Computed values

With PBEsol on rescaled r²SCAN geometries, we obtain for carbon diffusing interstitially in nickel monosilicide (NiSi) (Pnma) (remark: not checked against measurements; one hop wasn't confirmed by a DFT saddle, so a barrier may be higher; reaching this path from the most stable site may cost more) a migration barrier for diffusion along [100] (without zero-point energy) of 0.93 eV and a migration barrier for diffusion along [100] (with zero-point energy from r2SCAN) of 0.90 eV.